formula; space group; system; functional; result
Zr2Ge3 (zirconium germanide); Pmmn; -; r2SCAN; formation energy -0.72 eV/atom
CuAlMo2N4 (copper aluminum molybdenum nitride); R-3m; -; r2SCAN; "shear modulus 131 GPa; Young's modulus 341 GPa"
BiTaO4; Pnna; (111) surface; r2SCAN; surface energy 0.93 J/m2
Cu4FeAl3O8 (copper iron aluminum oxide); R-3m; -; r2SCAN+U; "shear modulus 73 GPa; Young's modulus 194 GPa"